Simulation summary

According to DFT (r2SCAN), Co3SnGe2 [P6/mmm, hexagonal] has a density of states at the Fermi level of 0.319 per eV per atom.